First-principles data

According to PBE0-D3(BJ)//ωB97X-D3(BJ), a protonolysis intermediate (W(NH2)3Cl3 + NH3 → W(NH2)4Cl2 + HCl, gas phase) (total spin 0, its only reacting bonds being the reactant-side H-N and the product-side W-N) (remark: not checked against measurements) has an enthalpy change from the free reactants at 298 K of -34.6 kJ/mol. At the HSE06 level, Fe on Ga's site with added H near the interface of amorphous SiO2 on amorphous InGaZnO4 (2.6 Å into the amorphous InGaZnO4 from interface 1) (remark: one site in one model; a metastable level; the glass itself may hold the carrier; includes a wider rearrangement of the stack; not checked against measurements) shows a defect level (+3/+2) above EV of a-InGaZnO4 of 0.53 eV and a defect level (+2/+1) above EV of a-InGaZnO4 of 0.53 eV. At the r²SCAN with semicore states level, a Zn atom (bonded to 4 O at 1.90 to 2.00 Å) in amorphous Ga-Zn oxide (Ga:Zn = 2:1) (defect-free, quenched sample 4) (remark: such values missed their lab check; a learned potential made the glass) shows a C_Q(⁶⁷Zn) of 17.9 MHz. At the rev-vdW-DF2 level, the band of the skeletal bend at O bonded to C and two Mo (mixed with the Mo-O stretch of O bonded to C and two Mo; one mode per cell) at the reacting site after the step OMe* → H2C=O* + H* (earlier: OMe is adsorbed alone) on Mo(110) (clean) (lateral cell size 1.1 nm²) (remark: not checked against measurements; the product may have lower forms) shows an integrated IR absorption intensity per cell, polarised along the surface normal of 0.8 km/mol. According to BEEF-vdW on rescaled rev-vdW-DF2 geometries, outward diffusion of Si at the N-terminated ε-TaN(10-11) surface (1.2 Si atoms/nm², from its most stable site 2.15 to 4.3 Å deep to that on the surface) (remark: not checked against measurements; a host atom moved far off its site; metastable, as a structure with a displaced host atom lies over 1 eV lower; the saddle leads to a state with a displaced host atom; not the effective barrier, as the route passes a lower minimum that would trap the atom) has a transition-state energy relative to the initial state, excluding zero-point energy of 0.46 eV. At the HSE06 level, B on Al's site next to Sc on Al's site in wurtzite AlN (space group P63mc) (charge -1, spin 1/2, about C1 symmetry, nucleus: N with 1 B at 1.55 Å, 2 Al at 1.91 to 1.93 Å and 1 Sc at 2.11 Å, 2.11 Å from the atom with the most spin) shows an isotropic ¹⁴N hfcc of 25.0 MHz, a dipolar hyperfine coupling T of ¹⁴N (A∥ = A_iso + 2T) of 1.70 MHz, a ¹⁴N NQCC of -1.67 MHz, a nuclear quadrupole coupling asymmetry η of 0.50, an atomic spin population (Voronoi partitioning) of 0.054 electrons and a s-orbital spin population in the atom's PAW sphere of 0.008 electrons. According to r2SCAN, a Ca interstitial defect in WN (tungsten mononitride) (space group Pm-3m) has a partial charge on calcium from Bader analysis of 1.24 e, a magnetic moment on the Ca atom of 0 μB, a relaxation volume ΔV_rel of 10.8 Å^3 and a shortest calcium-nitrogen distance of 2.17 Å. At the harmonic transition-state theory on RPBE//rev-vdW-DF2 level, the reaction Pt(MeCp)(CH3)* → Pt(CH3)* + (MeCp)* on Pt(111) (remark: an adsorbate's ring lies on the surface, and has nearly left its metal) shows a log10 of the forward rate constant in s⁻¹ at 200 °C of 7.6, a log10 of the forward rate constant in s⁻¹ at 300 °C of 8.6 and a log10 of the forward rate constant in s⁻¹ at 400 °C of 9.3. At the ωB97M-V//r²SCAN+rVV10 level, the reaction AsH3(g) → AsH2* + H* (dissociative adsorption; AsH2 goes to the Ga atom and H to the As atom) at two bonded surface atoms (bare Ga and bare As) on clean GaAs(110), strained by +3.0% in its plane (1.44 nm² cell) (remark: not checked against measurements) shows an adsorption energy before reaction, E(adsorbed) − E(separated) of -0.66 eV and a reaction energy relative to the separated reactants of -0.83 eV. According to HSE06 on r²SCAN+rVV10 geometries, ZrO2 (polar orthorhombic Pca2₁) doped with Nd on 6.25% of the cation sublattice and charge-balanced by vacancies on 1.56% of O sites ((111)-oriented film at +2% biaxial strain, single Zr30Nd2O63 special quasirandom structure) (remark: not checked against measurements; 4f levels left out) has a calculated energy band gap (counting any defect levels) of 4.88 eV. According to r²SCAN molecular dynamics, the recoil ejection of Hf from the surface of amorphous HfO2 with 2 F substituted for each O at 0.8 per nm², from the bare surface (kick along the outward normal to the Hf atom, which has 5 Hf-O and 1 Hf-F bonds to the surface and lies 1.08 Å below the highest atom, 1.19 nm² cell at 0 K, one trajectory after a recoil of 19.77 eV, the departing fragment being the kicked atoms with any ligands that hung on them, less any that have broken away) (remark: a learned potential made the glass) has a kinetic energy associated with the fragment's normal velocity at 109.08 fs of 2.95 eV, a kinetic energy associated with the fragment's normal velocity at 139.98 fs of 2.18 eV, a kinetic energy associated with the fragment's normal velocity at 170.22 fs of 2.35 eV, a kinetic energy associated with the fragment's normal velocity at 207.82 fs of 1.26 eV and a kinetic energy associated with the fragment's normal velocity at 246.99 fs of 1.26 eV. At the HSE06 ΔSCF on r²SCAN geometries level, a pair made of Hf replacing Si and P replacing Si in beta-silicon nitride (space group P63/m) (charge -1, atom: N with 1 P at 1.62 Å, 1 Si at 1.69 Å and 1 Hf at 2.04 Å, 1.6 Å from the defect) (remark: such values missed their lab check) shows a N 1s core-level shift relative to the same site in the perfect crystal of -0.69 eV and a ΔEB(N 1s) relative to the perfect-crystal N site average of -1.00 eV. According to r²SCAN with semicore states, an O atom (bonded to 1 In, 1 Ga and 1 Zn at 1.78 to 2.10 Å) in amorphous In-Ga-Zn-O (In:Ga:Zn = 3:1:1) (melt-quench model no. 6, without defects) (remark: such values missed their lab check; a learned potential made the glass) has a nuclear quadrupole coupling constant C_Q of ¹⁷O of 4.92 MHz. According to r2SCAN, Sn in place of Si at the (131) twin boundary in C54-phase TiSi2 (coverage of 1.37 solute atoms per nm², with c the longest axis and a the shortest) (remark: not checked against measurements) has a most-stable-site segregation energy, bulk TiSi2 same-site reference, negative when bound of -0.11 eV. At the RPBE level, diffusion of the interstitial H along the Σ5 (310)[001] symmetric tilt grain boundary in rock-salt TiN (remark: not checked against measurements) shows a migration barrier along the easiest direction, referenced to bulk of 0.81 eV and a migration barrier in the easiest direction minus the bulk's, plus the segregation energy of -1.51 eV. According to HSE06 ΔSCF on r²SCAN geometries, a pair made of Cd replacing In and a vacant P site in zinc-blende indium phosphide (space group F-43m) (charge +2, atom: Cd with 3 P at 2.48 Å, part of the defect) (remark: such values missed their lab check, which had only other elements; one k-point can split like atoms by about 0.3 eV) has a Cd 3d BE shift referenced to the cadmium-on-indium defect with charge -1 of 1.33 eV.